Crystal	Space group	Theory	Remark	Result
ZrTaNb2Co2 intermetallic	Fmm2, #42	DFT (r2SCAN)	metallic, and in good metals electrons carry most of the heat	bulk over shear modulus 4.03; longitudinal sound speed 5.03 km/s; transverse sound speed 2.17 km/s; mean sound speed 2.46 km/s; Debye temperature 290 K; minimum lattice thermal conductivity 0.82 W/(m K)
Cu5Sn intermetallic	F-43m, #216	DFT (r2SCAN)	-	unscreened plasma energy of free electrons 6.97 eV; lowest plasmon 14.89 eV; plasmonic quality −ε1/ε2 at 633 nm 0.74; sunlight absorbed by an opaque piece 28 %; daylight through a 10 nm film 24 %; mean interband ε2 from 800 to 2500 nm 28
Ca2As2Te	I4/mmm, #139	hybrid DFT (HSE06)	-	calculated band gap with spin-orbit coupling 0.00 eV
LaAg2SnGe (lanthanum silver tin germanide)	I4mm, #107	DFT (r2SCAN)	metallic, and in good metals electrons carry most of the heat	electronic thermal conductivity by Wiedemann Franz at 300 K 36 W/(m K); bulk over shear modulus 2.05; longitudinal sound speed 4.05 km/s; transverse sound speed 2.20 km/s; mean sound speed 2.46 km/s; Debye temperature 258 K; minimum lattice thermal conductivity 0.59 W/(m K)